DFT results

Q: What does r2SCAN give for Na3Mn2OsO6 (Fddd) (remark: the magnetic order is undecided)?
A: The magnetization M is 0.58 μB per atom.

Task: estimate the r²SCAN+rVV10 result for monoclinic sodium metastannate (C2/c).
Answer: magnetization M 0.00 μB per atom

Q: What does r2SCAN give for CsLuCdS3 (Cmcm)?
A: The magnetization M is 0.00 μB per atom.

Task: estimate the r²SCAN+U result for CrW2O6 (P42/mnm).
Answer: magnetization M 0.67 μB per atom

Task: estimate the rev-vdW-DF2 result for orthorhombic K₂PtSe₂ (Immm).
Answer: magnetization M 0.00 μB per atom

Task: estimate the r²SCAN+rVV10 result for orthorhombic Li₂PtS₂ (Immm).
Answer: magnetization M 0.00 μB per atom

Q: What does r²SCAN+rVV10 give for BaPd(SeO3)2 (C2/c)?
A: The magnetization M is 0.00 μB per atom.

Q: What does HSE06 give for rhombohedral BaO₇P₂Rb₂ (R3̄m)?
A: The magnetization M is 0.00 μB per atom.